Computed values

With r²SCAN, we obtain for TiPd6Au2 (C2/m) an electrons per atom (filled shells, Ti 3d) of 2.6, a band centre from the Fermi level (filled shells, Ti 3d) of -2.68 eV, an electrons per atom (filled shells, Pd 4d) of 9.3, a band centre from the Fermi level (filled shells, Pd 4d) of -2.66 eV, an electrons per atom (filled shells, Au 5d) of 9.6 and a band centre from the Fermi level (filled shells, Au 5d) of -4.68 eV.
Calculations on C6H18MnN4Se3Sn (#2) with r2SCAN+rVV10 yield a field gradient Vzz (Mn) of 3.17 ×10²¹ V/m², a field gradient's asymmetry (Mn) of 0.55, a quadrupole coupling size (Mn) of 25.3 MHz, a highest NQR line (Mn) of 7.21 MHz, a field gradient Vzz (Sn) of -11.0 ×10²¹ V/m² and a field gradient's asymmetry (Sn) of 0.96.
With r²SCAN, we obtain for Pd5PtIn2 (Pbam) a mean Bader basin volume (Pd) of 16.2 Å³, a mean Bader basin volume (Pt) of 18.6 Å³ and a mean Bader basin volume (In) of 14.2 Å³.
Calculations on Ca2Pt4GaSn3 (#115) with r²SCAN yield a states at the Fermi level of 0.46 per eV per atom.
Calculations on Sc3Fe2RhGe3 (Amm2) with r²SCAN yield a states at the Fermi level per eV per atom of its element (Sc 3d) of 0.37, a states at the Fermi level per eV per atom of its element (Fe 3d) of 0.72, a states at the Fermi level per eV per atom of its element (Rh 4d) of 0.41, a states at the Fermi level per eV per atom of its element (Ge 4s) of 0.011 and a states at the Fermi level per eV per atom of its element (Ge 4p) of 0.18.
With r²SCAN, we obtain for Sr2Pd4Ge3Si (#115) an energy of formation of -0.71 eV/atom.
Calculations on AgZn7Al12 (#148) with r²SCAN (remark: metallic, and in good metals electrons carry most of the heat) yield a bulk over shear modulus of 12.6, a longitudinal sound speed of 4.38 km/s, a transverse sound speed of 1.17 km/s, a mean sound speed of 1.34 km/s, a Debye temperature of 157 K and a minimum lattice thermal conductivity of 0.58 W/(m K).
Calculations on Nb3Ag (#65) with r²SCAN yield a states at the Fermi level of 0.67 per eV per atom.
With r²SCAN, we obtain for CaPd3Zn2 (#191) an electrons per atom (filled shells, Pd 4d) of 9.6, a band centre from the Fermi level (filled shells, Pd 4d) of -2.92 eV, an electrons per atom (filled shells, Zn 3d) of 10 and a band centre from the Fermi level (filled shells, Zn 3d) of -7.31 eV.
Calculations on scandium sesquiselenide (#11) with r2SCAN+rVV10 yield a nearest neighbours (Sc–Se) of 2.59 Å.
With r²SCAN, we obtain for ZrCrGa5 (P4/mmm) a largest spin moment within a sphere of 2.53 μB.
With r²SCAN, we obtain for Zr2Ti3Co4 (#14) an electrons per atom (filled shells, Zr 4d) of 3.1, a band centre from the Fermi level (filled shells, Zr 4d) of -2.10 eV, an electrons per atom (filled shells, Ti 3d) of 3.0, a band centre from the Fermi level (filled shells, Ti 3d) of -2.05 eV, an electrons per atom (filled shells, Co 3d) of 7.9 and a band centre from the Fermi level (filled shells, Co 3d) of -1.98 eV.
Calculations on boron subarsenide (B6As) with r²SCAN yield an energy above hull of 0.0 meV/atom, a cohesive energy of 5.93 eV/atom and a density of 3.59 g/cm³. In the lab, B6As (R-3m) shows a density of 3.59 g/cm³ (boron carbide type, rhombohedral, 300 K, pycnometric).
With r2SCAN+rVV10, we obtain for C14H18N2S6 (P-1) a field gradient Vzz (N) of -5.66 ×10²¹ V/m², a field gradient's asymmetry (N) of 0.16, a quadrupole coupling size (N) of 2.79 MHz and a highest NQR line (N) of 2.21 MHz.
With r²SCAN, we obtain for Ta4Ir2N (#227) a permittivity at 633 nm (ε1) of -4.5 and a permittivity at 633 nm (ε2) of 20.
Calculations on Cs6H2BrF3 (#12) with r2SCAN+rVV10 yield a computed band gap of 3.63 eV.
With r²SCAN, we obtain for CaLa5Ir4 (#12) a shear modulus of 19.7 GPa, a Young's modulus of 54.3 GPa, a Poisson ratio of 0.37, a density of 9.34 g/cm³, a hydrostatic bulk modulus of 70.2 GPa and a universal anisotropy index of 3.2.
Calculations on RbLi4Ag3F12 (#204) with r²SCAN yield a colour CIELAB (L*) of 40, a colour CIELAB (a*) of 0.00, a colour CIELAB (b*) of -5 and a colour CIELAB (C*) of 5.
With r²SCAN, we obtain for TiW3 (Fm-3m) a bulk modulus of 262 GPa.
With r²SCAN, we obtain for La2Ag5Zn5 (#47) an interband ε2 (3 eV) of 6.0 and an interband ε2 (5 eV) of 6.8.
Calculations on Ba2ZnPuS5 (#36) with r2SCAN+rVV10 yield an energy above hull of 5 meV/atom, a cohesive energy of 4.74 eV/atom, a density of 5.32 g/cm³ and a formation energy with spin-orbit coupling of -1.949 eV/atom.
With r²SCAN, we obtain for FePt3Sb8 (P2/m) an electrons per atom (filled shells, Fe 3d) of 6.9, a band centre from the Fermi level (filled shells, Fe 3d) of -2.06 eV, an electrons per atom (filled shells, Pt 5d) of 8.9, a band centre from the Fermi level (filled shells, Pt 5d) of -4.22 eV, an electrons per atom (filled shells, Sb 5s) of 1.7 and a band centre from the Fermi level (filled shells, Sb 5s) of -9.58 eV.
With r2SCAN+rVV10, we obtain for Y6Ge2As3Te (#12) a resistivity times mean free path along worst axis of 60.4 ×10⁻¹⁶ Ω m².
With r²SCAN, we obtain for SrAg2TiS4 (I222) a shear modulus of 13.6 GPa, a Young's modulus of 37.2 GPa, a Poisson ratio of 0.37, a density of 4.35 g/cm³, a hydrostatic bulk modulus of 45.2 GPa and a universal anisotropy index of 0.29.